Ca₅Au₂ (P1̄, triclinic), substitutional Hf impurity at the Ca site (3-fold site), 1 in 20
functional: DFT (r2SCAN)
density of electronic states g(E) within roughly 0.4 eV on either side of the Fermi level: 0.823 states/eV per atom

ε-dititanium nitride, substitutional Hf impurity at the Ti site, 25% Hf
functional: DFT (r2SCAN)
density of electronic states g(E) within roughly 0.4 eV on either side of the Fermi level: 0.461 states/eV per atom

Hf5Zr3C8 (P3m1), neutral Zr vacancy (site 2 of 3), 48-atom cell
functional: MS-PBEl
density of electronic states g(E) within roughly 0.4 eV on either side of the Fermi level: 0.242 states/eV per atom

TiFeCo4 (F-43m), Au substituting for Co, 1 in 16
functional: DFT (r2SCAN)
remark: doubtful
density of electronic states g(E) within roughly 0.4 eV on either side of the Fermi level: 0.991 states/eV per atom
spin polarisation near the Fermi level: -55.68 %
total spin magnetic moment of the cell: 32.67 μB
maximum spin magnetic moment on a single atom: 3.146 μB

ScIr₂In (Fm3̄m, cubic), substitutional Sn impurity at the In site, 1 in 8
functional: hybrid DFT (HSE06)
density of electronic states g(E) within roughly 0.4 eV on either side of the Fermi level: 0.342 states/eV per atom

MoB₃ (molybdenum triboride) (R3̄m, rhombohedral), substitutional P impurity at the B site, 1 in 24
functional: TM
density of electronic states g(E) within roughly 0.4 eV on either side of the Fermi level: 0.225 states/eV per atom

Y₂PdGa (P2₁/m, monoclinic)
functional: SCAN+rVV10
density of electronic states g(E) within roughly 0.4 eV on either side of the Fermi level: 0.634 states/eV per atom

NbRu₂Al (Fm3̄m, cubic), substitutional Sb impurity at the Ru site, 25% Sb
functional: SG4
density of electronic states g(E) within roughly 0.4 eV on either side of the Fermi level: 0.512 states/eV per atom

La₃Sb (Pm3̄m, cubic), neutral N at an interstitial site, 32-atom cell
functional: r2SCAN+SOC
density of electronic states g(E) within roughly 0.4 eV on either side of the Fermi level: 1.118 states/eV per atom

Au₇Al₃ (P6₃mc, hexagonal)
functional: DFT (LDA)
density of electronic states g(E) within roughly 0.4 eV on either side of the Fermi level: 0.271 states/eV per atom

Li3SrNb4O12 (Im-3), P substituting for O, 1 in 24
functional: DFT-PBEsol
density of electronic states g(E) within roughly 0.4 eV on either side of the Fermi level: 0.106 states/eV per atom

La₁₂PdAuIn₄ (P6̄2m, hexagonal)
functional: HISS
density of electronic states g(E) within roughly 0.4 eV on either side of the Fermi level: 1.005 states/eV per atom
Voigt–Reuss–Hill shear modulus: 16.38 GPa
modulus of elasticity (Hill average): 42.87 GPa
elastic modulus C11: 58.06 GPa
elastic modulus C12: 23.08 GPa
elastic modulus C13: 31.57 GPa

Ca2InBiN (P4/mmm)
functional: HISS
density of electronic states g(E) within roughly 0.4 eV on either side of the Fermi level: 0.157 states/eV per atom

SnAs (tin arsenide) (I4mm, tetragonal), neutral As monovacancy, 32-atom cell
functional: optB86b-vdW
density of electronic states g(E) within roughly 0.4 eV on either side of the Fermi level: 0.341 states/eV per atom

Ru₅CuAl₆ (C2/m, monoclinic)
functional: r2SCAN-L
density of electronic states g(E) within roughly 0.4 eV on either side of the Fermi level: 0.525 states/eV per atom

Ca₅In₂ (C2/c, monoclinic), substitutional Hg impurity at the In site, 1 in 8
functional: DFT (LDA)
density of electronic states g(E) within roughly 0.4 eV on either side of the Fermi level: 0.751 states/eV per atom

Ta8Co3NiAl12 (R-3m)
functional: BEEF-vdW
density of electronic states g(E) within roughly 0.4 eV on either side of the Fermi level: 0.760 states/eV per atom
energy of mixing ΔE_mix (reference states: Ta₂NiAl₃ and Ta₂CoAl₃, both in space group R3̄m): 1.251 meV per atom

Sr₂Cu₃Se₂O₂ (I4/mmm, tetragonal), neutral Se monovacancy, 36-atom cell
functional: HISS
remark: doubtful: a missing or small moment may come from starting with too little spin, or none
density of electronic states g(E) within roughly 0.4 eV on either side of the Fermi level: 0.134 states/eV per atom

ordered Sn₀.₅Si₂.₅C (P4̄2m, tetragonal)
functional: hybrid DFT (HSE06)
density of electronic states g(E) within roughly 0.4 eV on either side of the Fermi level: 0.295 states/eV per atom

LaSc₂NO₂ (P3̄m1, trigonal), neutral La monovacancy, 54-atom cell
functional: HSE12s
density of electronic states g(E) within roughly 0.4 eV on either side of the Fermi level: 0.189 states/eV per atom

InGaNSb (Pmn2₁, orthorhombic), substitutional O impurity at the N site, 1 in 8
functional: r2SCAN-L
density of electronic states g(E) within roughly 0.4 eV on either side of the Fermi level: 0.205 states/eV per atom

Y₅Au₂Sb (I4/mcm, tetragonal), neutral interstitial Y, 32-atom cell
functional: r2SCAN+D3(BJ)
density of electronic states g(E) within roughly 0.4 eV on either side of the Fermi level: 0.734 states/eV per atom

Heusler Co₂FeSi, substitutional Ge impurity at the Co site, 1 in 16
functional: DFT-PBEsol
density of electronic states g(E) within roughly 0.4 eV on either side of the Fermi level: 1.040 states/eV per atom
spin polarisation near the Fermi level: -63.60 %
total spin magnetic moment of the cell: 39.04 μB
maximum spin magnetic moment on a single atom: 2.701 μB

La₄Pt₄MgIn (P4/m, tetragonal)
functional: WC+SOC
density of electronic states g(E) within roughly 0.4 eV on either side of the Fermi level: 0.675 states/eV per atom